{"formula": "m-Hf0.5Zr0.5O2 (-111) slab in vacuum (P21/c, 5 cation layers)", "case": "Hf and Zr in alternate planes, with 1 × (O replaced by 2 F) on each face per 44 Å² cell", "xc": "r2SCAN on r2SCAN+rVV10 geometries", "remark": "not checked against measurements", "γ_surf (mean of both faces, relative to the crystal and free HF and H2O at 0 K) [J m-2]": 0.30, "E − E_ref (ref.: bulk monoclinic P21/c with isolated HF and H2O at 0 K) [meV per cation]": 82.6, "E_sub per substitution of 2 F for one O on the pristine slab, using HF and producing H2O (negative when energetically favoured) [eV]": -2.457, "absolute value of the vacuum-level discontinuity across the film [eV]": 0.08}
{"formula": "m-ZrO2 (011) slab in vacuum (P21/c, 8 cation layers)", "case": "2×1 cell, bare", "xc": "r2SCAN+rVV10", "remark": "not checked against measurements", "γ_surf (mean of both faces) [J m-2]": 1.80, "energy difference E − E_m (m: bulk monoclinic P21/c phase) [meV per cation]": 533.0, "absolute value of the vacuum-level discontinuity across the film [eV]": 0.00}
{"formula": "m-HfO2 (010) slab in vacuum (P21/c, 6 cation layers)", "case": "with 2 NH3 taken up on each face per 26 Å² cell", "xc": "r2SCAN+rVV10", "remark": "not checked against measurements", "γ_surf (mean of both faces, relative to the crystal and free NH3 at 0 K) [J m-2]": 0.74, "relative energy (references: bulk monoclinic P21/c and free NH3, 0 K) [meV per cation]": 203.1, "integral adsorption energy per NH3, starting from the uncovered film (negative for exothermic uptake) [eV]": -0.867}